dielectric-dependent r²SCAN hybrid on r²SCAN geometries gives interstitial La at the 90° Shockley partial in Si (space group Fd-3m) (Burgers vector 1/6⟨112⟩, line along ⟨110⟩, glide plane (111), core structure: glide set, with the single-period reconstruction, one defect per 15.4 Å of line) (remark: the same calculation in r2SCAN missed its lab check; the clean core has a lower form, which was corrected for) an Eb to the dislocation (q = +1, Eb > 0 attractive) of 2.91 eV.
DFT-r2SCAN gives Mg_Si at the C-core Lomer edge dislocation in SiC (space group F-43m) (Burgers vector 1/2⟨110⟩, line along ⟨110⟩, glide plane (001), core structure: 5/7 ring, one defect per 12.3 Å of line) (remark: this method missed its lab check in Si; the crystal between the cell's cores is strongly sheared) an Eb to the dislocation (q = -1, Eb > 0 attractive) of 2.44 eV and an Eb to the dislocation (q = -2, Eb > 0 attractive) of 2.58 eV.
HSE06 on r²SCAN geometries gives substitutional Sn on the Ga site at the Ga-core vacancy-type Frank partial in GaAs (space group F-43m) (partial with b = 1/3⟨111⟩ bounding a (111) stacking fault, ξ ∥ ⟨110⟩, lowest-energy core of those found, 1 defect per 16.0 Å of line length) (remark: the same calculation in r2SCAN missed its lab check in Si; includes the potential of a charged line, which depends on the cell) a segregation energy to the dislocation with EF at VBM + 0.1 eV, sign chosen so that positive means attraction of 0.43 eV and a segregation energy to the dislocation with EF at VBM + 1.22 eV, sign chosen so that positive means attraction of 1.04 eV.